Simulation summary

a-GeSe2, reaction Ge-Se + HBr → Ge-Br + H-Se of one molecule with one Ge-Se bond, at one 2.5 Å bond picked for a low transition state, with the attacked Ge bonded to 3 Se, and the leaving Se to 2 Ge at an angle of 93° to the bond, at the transition state; r²SCAN+rVV10 (remark: a learned potential made the glass); QTAIM charge of the attacked Ge center 0.74 e; leaving Se Bader charge -0.47 e; partial charge (Bader) on the molecule's Br -0.45 e; net atomic charge of the transferred H from Bader analysis 0.20 e
amorphous GeS2, reaction Ge-S + NH3 → Ge-NH2 + H-S of one molecule with one Ge-S bond, at one 2.22 Å bond picked as typical, with the attacked Ge bonded to 4 S, and the leaving S to 2 Ge at an angle of 100° to the bond, at the transition state; r²SCAN+rVV10 (remark: a learned potential made the glass; other bonds change too; the highest of 2 saddles); QTAIM charge of the attacked Ge center 1.51 e; leaving S Bader charge -0.83 e; partial charge (Bader) on the molecule's N -1.34 e; net atomic charge of the transferred H from Bader analysis 0.50 e